First-principles data

Compound; System; Functional; Remark; Isotropic hfcc a(³¹P) [MHz]; ³¹P dipolar HFC A_dip (A∥ = A_iso + 2A_dip) [MHz]
zincblende GaP; interstitial Ga, charge 0, spin 1/2, about Cs symmetry, nucleus: P with 4 Ga at 2.30 to 2.38 Å, 2.3 Å from the atom with the most spin; DD-PBE0 on HSE06 geometries; "this charge is never the stable one; the state is in doubt; the isotropic part lacks core polarization"; 133; 17.5
ZB InP; vacancy–vacancy defect pair (V_P–V_In), charge -1, spin 1/2, about C3v symmetry, nucleus: P with 3 In at 2.51 to 2.53 Å, 4.83 Å from the atom with the most spin, mean of 3 alike; DD-PBE0 on HSE06 geometries; "this charge is never the stable one; the isotropic part lacks core polarization"; 1.99; 0.86